At the r2SCAN + T-matrix and Boltzmann transport level, an iron dopant on an aluminum site (Fe_Al) in w-AlN (charge state +2, 3 unpaired electrons, free-carrier scattering neglected, defect concentration 1 × 10²⁰ cm⁻³, T = 300 K, RTA) (remark: this method missed its lab check on dopants that give free carriers; the defect's scattering is probably a little low; leaves out scattering by the defect's spin or reorientation; rough, as its electronic state depends on the k-points; the force constants are rough) shows a phonon frequency (below which 50% of the heat is carried) of 3.2 THz and a phonon mean free path (below which 50% of the heat is carried) of 310 nm.
At the r2SCAN + T-matrix and Boltzmann transport level, an oxygen dopant on an antimony site (O_Sb) in zinc-blende AlSb (1E20 defects/cm3 of charge +1, O relaxes away from the ideal site, no phonon scattering by carriers, single-mode RTA, 300 K) (remark: this method missed its lab check on dopants that give free carriers; the defect's scattering is probably a little low) shows a phonon frequency (below which 50% of the heat is carried) of 0.84 THz and a phonon mean free path (below which 50% of the heat is carried) of 440 nm.
According to HSE06 (partly with r2SCAN force constants) + T-matrix and Boltzmann transport, a copper dopant on a carbon site (Cu_C) in 3C-SiC (q = +2, S = 1/2, n_def = 1 × 10²⁰ cm⁻³, T = 300 K, RTA solution, no scattering by free electrons or holes) (remark: the same calculation in r2SCAN missed its lab check on dopants that give free carriers; the defect's scattering is probably a little low; leaves out scattering by the defect's spin or reorientation; may not be converged in the phonon mesh; rough, as its electronic state depends on the k-points) has a phonon frequency (below which 50% of the heat is carried) of 3.0 THz and a phonon mean free path (below which 50% of the heat is carried) of 280 nm.
At the r2SCAN + T-matrix and Boltzmann transport level, a tantalum dopant on a gallium site (Ta_Ga) in zinc-blende GaAs in F-43m, cubic (q = +1, S = 1/2, n_def = 1 × 10²⁰ cm⁻³, T = 300 K, RTA solution, no scattering by free electrons or holes) (remark: this method missed its lab check on dopants that give free carriers; the defect's scattering is probably a little low; leaves out scattering by the defect's spin or reorientation; the force constants are rough; sensitive to a small gap between the defect's levels) shows a phonon frequency (below which 50% of the heat is carried) of 1.8 THz and a phonon mean free path (below which 50% of the heat is carried) of 84 nm.